formula  symmetry  system  method  remark  result
Ga5AlP6  No. 8  -2% (001) biaxial strain  GLLB-SC  -  hole eff. mass (directional harmonic avg.) 0.277 m_0
TiGe3C4  No. 156  -  GFN1-xTB (tight binding)  -  hole eff. mass (directional harmonic avg.) 0.861 m_0; GH 77.99 GPa; Young's modulus (Voigt–Reuss–Hill average) 200.9 GPa; c11 292.6 GPa; c12 107.5 GPa
Cu2InAlO4  C2/m  -  PBEsol  doubtful  hole eff. mass (directional harmonic avg.) 2.761 m_0
BaPbZr2O6  P4/mmm  -0.5% biaxial strain in the (001) plane  LAK  doubtful  hole eff. mass (directional harmonic avg.) 1.579 m_0
ordered Be5Zn0.5Cd0.5O6  No. 1  +2% (010) biaxial strain  PBE  doubtful  hole eff. mass (directional harmonic avg.) 1.636 m_0
Bi2TaSbO8  No. 8  -  PBEsol  doubtful  hole eff. mass (directional harmonic avg.) 1.533 m_0
ordered SnS1.25Se0.75  No. 160  uniaxially strained by -1.5% along [1-100]  r2SCAN  -  hole eff. mass (directional harmonic avg.) 0.671 m_0; energy relative to the unstrained structure 1.360 meV per atom; uniaxial stress (tension positive) -1.120 GPa
ordered Ga0.5Al1.5O3  No. 8  +1.6% strain along [001], no Poisson relaxation  PBE  -  hole eff. mass (directional harmonic avg.) 3.476 m_0
ordered W0.5Mo0.5S0.25Se1.75  No. 6  +3% (001) biaxial strain  LDA  -  hole eff. mass (directional harmonic avg.) 0.755 m_0
SiC7  No. 215  -  LDA  -  hole eff. mass (directional harmonic avg.) 0.419 m_0
ZrCl4  P2/c  -  LDA  doubtful  hole eff. mass (directional harmonic avg.) 1.361 m_0
rubidium cadmium chloride  No. 186  -  r2SCAN  doubtful  hole eff. mass (directional harmonic avg.) 1.225 m_0